Calculated properties

[r2SCAN meta-GGA] monoclinic HfO2 in P21/c, Nb on Hf's site next to interstitial F, in its lowest form at each charge (remark: not checked against measurements): relaxation volume for q = -1, E_F at the VBM = 2.8 Å³, relaxation volume for q = -1, E_F at the CBM = 1.9 Å³
[HSE06 hybrid DFT] wurtzite AlN in P63mc, sulfur-on-nitrogen substitution next to a lithium-on-aluminum substitution (S_N–Li_Al), in its lowest form at each charge (remark: not checked against measurements): relaxation volume for q = +1, E_F at the VBM = 13.2 Å³, relaxation volume for q = +1, E_F at the CBM = 20.2 Å³, slope of defect formation energy vs. (001) biaxial tensile strain, charge state +1, Fermi level at VBM = -225 meV/%, dE_f/dε for uniaxial stress ∥ [100] (ε > 0 in tension, q = +1, E_F = E_VBM, min. over orientations) = -85 meV/%, upper limit over orientations of the formation energy vs. tensile strain slope, uniaxial stress along [100], charge +1, Fermi energy at the valence band edge = -70 meV/%
[DD-r²SCAN] diamond cubic Si in Fd-3m, Se on Si's site next to interstitial H, in its lowest form at each charge: relaxation volume for q = +1, E_F at the VBM = 9.5 Å³, relaxation volume for q = +1, E_F at the CBM = 6.7 Å³, slope of defect formation energy vs. (001) biaxial tensile strain, charge state +1, Fermi level at VBM = -74 meV/%, dE_f/dε for uniaxial stress ∥ [110] (ε > 0 in tension, q = +1, E_F = E_VBM, min. over orientations) = -52 meV/%, upper limit over orientations of the formation energy vs. tensile strain slope, uniaxial stress along [110], charge +1, Fermi energy at the valence band edge = -17 meV/%
[r2SCAN meta-GGA] HfZrO4 in Pc, yttrium-on-hafnium substitution next to a strontium-on-hafnium substitution (Y_Hf–Sr_Hf), an ordered alloy, in its lowest form at each charge (remark: the pair may not be bound; not checked against measurements): relaxation volume for q = -3, E_F at the VBM = 24.3 Å³, relaxation volume for q = -3, E_F at the CBM = 18.0 Å³, slope of defect formation energy vs. (001) biaxial tensile strain, charge state -3, Fermi level at VBM = -377 meV/%, dE^f/dε under [100] uniaxial tension, charge state -3, E_F = E_V = -42 meV/%
[HSE06 hybrid DFT] α-Al2O3, nitrogen-on-oxygen substitution next to a gallium-on-aluminum substitution (N_O–Ga_Al), in its lowest form at each charge (remark: not checked against measurements): relaxation volume in charge state 0 = 5.2 Å³
[HSE06 hybrid DFT] monoclinic Ga2O3, tin-on-gallium substitution next to a carbon-on-oxygen substitution (Sn_Ga–C_O), in its lowest form at each charge (remark: not checked against measurements): relaxation volume for q = -1, E_F at the VBM = 16.4 Å³, relaxation volume for q = -1, E_F at the CBM = 9.0 Å³, slope of defect formation energy vs. (001) biaxial tensile strain, charge state -1, Fermi level at VBM = -281 meV/%, dE^f/dε under [100] uniaxial tension, charge state -1, E_F = E_V = -79 meV/%
[DD-r²SCAN] 4H-SiC, hydrogen interstitial defect next to a silicon-on-carbon antisite (H_i–Si_C), in its lowest form at each charge (remark: not checked against measurements): relaxation volume for q = +1, E_F at the VBM = 15.8 Å³, relaxation volume for q = +1, E_F at the CBM = 16.3 Å³, slope of defect formation energy vs. (001) biaxial tensile strain, charge state +1, Fermi level at VBM = -439 meV/%, dE_f/dε for uniaxial stress ∥ [100] (ε > 0 in tension, q = +1, E_F = E_VBM, min. over orientations) = -178 meV/%, upper limit over orientations of the formation energy vs. tensile strain slope, uniaxial stress along [100], charge +1, Fermi energy at the valence band edge = -174 meV/%
[r2SCAN meta-GGA] α-quartz SiO2 in P3221, oxygen vacancy defect next to a tin-on-silicon substitution (Vac_O–Sn_Si), in its lowest form at each charge (remark: not checked against measurements): relaxation volume for q = -1, E_F at the VBM = 11.6 Å³, relaxation volume for q = -1, E_F at the CBM = -3.3 Å³
[r2SCAN meta-GGA] wurtzite GaN in P63mc, lithium interstitial defect next to a calcium-on-gallium substitution (Li_i–Ca_Ga), in its lowest form at each charge (remark: not checked against measurements): relaxation volume for q = +1, E_F at the VBM = 14.8 Å³, relaxation volume for q = +1, E_F at the CBM = 20.5 Å³, slope of defect formation energy vs. (001) biaxial tensile strain, charge state +1, Fermi level at VBM = -357 meV/%, dE_f/dε for uniaxial stress ∥ [100] (ε > 0 in tension, q = +1, E_F = E_VBM, min. over orientations) = -128 meV/%, upper limit over orientations of the formation energy vs. tensile strain slope, uniaxial stress along [100], charge +1, Fermi energy at the valence band edge = -105 meV/%
[r2SCAN meta-GGA] zircon-type HfSiO4, titanium-on-hafnium substitution next to a nitrogen-on-oxygen substitution (Ti_Hf–N_O), in its lowest form at each charge (remark: not checked against measurements): relaxation volume in charge state 0 = -4.0 Å³
[GGA-PBEsol] cubic BN, germanium interstitial defect (Ge_i), in the lowest form on its migration path (remark: a rival form or path lies close; not checked against measurements): relaxation volume for q = +2, E_F at the VBM = 20.9 Å³, relaxation volume for q = +2, E_F at the CBM = 21.8 Å³
[r2SCAN meta-GGA] cubic OsAl in Pm-3m, bromine interstitial defect (Br_i), most stable site, Br next to 2 Al and 4 Os (remark: rough, from a coarse k-mesh): V_rel = 27.5 Å³